* aqueous equilibrium [WO3(OH)]⁻ + Cl⁻ + H2O + H⁺ ⇌ [WO2Cl(OH)2(H2O)]⁻: ωB97M-V/C-PCM//B3LYP-D4 with no outer waters and a literature proton hydration energy (remark: not checked against measurements, and ωB97M-V/SMD's mean absolute error on binding constants is 8.1 log units) log10 equilibrium constant (25 °C) 4.5